Simulation summary

DyCuOSe (space group P4/nmm, tetragonal) | HSE06 (remark: without spin-orbit coupling) | Nv*K* for holes (HSE06): 5.5 | HSE06 hole effective mass along the lightest direction: 0.53 m₀ | largest eigenvalue of the HSE06 hole effective mass tensor: 2.20 m₀ | minimum vertical separation between the two highest valence bands near the VBM (HSE06): 0.00 eV | assured hole Fermi surface complexity factor (HSE06): 5.5 | assured hole density-of-states effective mass (HSE06): 2.21 m₀
La8Hf15FeIr16 (space group P-4m2, tetragonal) | GGA-PBEsol | enthalpy of formation: -0.72 eV/atom
MoSI (space group F-43m) | the study of doping limits (r2SCAN, against HSE06's band edges) | p-type pinning energy relative to the VBM: -0.47 eV | n-type Fermi-level pinning position below the conduction band edge: -0.501 eV
Cs3As2Br9 (space group P-3m1) | r2SCANh | volume: 35.4 Å^3/atom
Hf4N5 (space group I4/m, tetragonal), interstitial O atom (O(i)) | r²SCAN | E_bind (single O interstitial): 0.42 eV | V(host + one O atom) − V(host): 15.0 Å³ | Δμ_tot of the cell upon incorporation of a single O atom: 0.00 μB
ordered Y5Ge1.5Si1.5 (space group P-62m, hexagonal) | r²SCAN | enthalpy of formation: -0.86 eV/atom
Pd5TlAs (space group P4/mmm, tetragonal) | RPBE (remark: −0.25 eV on another face) | energy of hydrogen adsorption with the revised Perdew–Burke–Ernzerhof (RPBE) functional: -0.46 eV
V2FeGe (space group P42/mmc, tetragonal), (211) slab | r²SCAN | work function φ: 4.07 eV
Ba2AlGe2 (space group Ibam, orthorhombic), (010) slab | r²SCAN (remark: on (010), N next to Ba, H to Ge) | r²SCAN co-adsorption energy of adjacent NH3 fragments: -0.56 eV
LiIn5S8 (space group F-43m) | r2SCAN+rVV10 | enthalpy of formation: -0.89 eV/atom
magnesium hexafluorostannate (space group Fm-3m, cubic) | r2SCAN0 | theoretical minimum direct band gap: 9.21 eV | density: 3.56 g/cm3
Zr2TiO6 (space group Pbcn, orthorhombic), (110) slab | r2SCAN+rVV10 | γ_surf: 1.42 J m⁻²
Th2Ag (space group I4/mcm), (310) surface | r2SCAN+rVV10 | work function φ: 3.34 eV
spinel manganese ferrite (space group Fd-3m, cubic) | r2SCAN+U+rVV10 | magnetization M: 0.71 Bohr magnetons per atom [measured: saturation moment per atom 0.714 μB (spinel, 0 K)]
terbium tantalate (space group P2/c, monoclinic) | r²SCAN (remark: 4f moments left out) | magnetization M: 0.00 Bohr magnetons per atom
CuHg2AlSe4 (space group Pmn21, orthorhombic) | HSE06+D3 | theoretical minimum direct band gap: 1.04 eV | theoretical band gap in the presence of spin-orbit coupling: 0.96 eV | density: 6.90 g/cm3 | energy relative to the most stable decomposition products: 12 meV atom⁻¹
Ag2MgSiS4 (space group I-42m, tetragonal) | r2SCAN+rVV10 | lowest E_f (antisite pair): 0.25 eV
BaAg3Si (space group P4/nmm), (201) surface | RPBE | energy of nitrogen adsorption with the revised Perdew–Burke–Ernzerhof (RPBE) functional: 0.49 eV
BaZnOSe (space group Cmcm, orthorhombic) | r²SCAN | density: 5.91 g/cm3 | energy relative to the most stable decomposition products: 25 meV atom⁻¹ | atomization energy per atom: 4.21 eV/atom
NaLiS (space group P4/nmm, tetragonal) | HSE06 | theoretical minimum direct band gap: 4.21 eV
BaAgTeF (space group P4/nmm, tetragonal) | HSE06 | theoretical minimum direct band gap: 2.52 eV
In7OsAs8S32 (space group C2, monoclinic) | r²SCAN | bulk modulus K: 18 GPa
Ta2Ir3B5 (space group Imm2) | r²SCAN | magnetization M: 0.00 Bohr magnetons per atom
La3BiO6 (space group R-3, rhombohedral), interstitial Au atom (Au(i)) | r2SCAN, against HSE06's band edges | donor depth below Ec: 2.02 eV | depth of the deepest CTL from the closest band edge: 1.86 eV | acceptor ionisation energy (EA − EV): 1.86 eV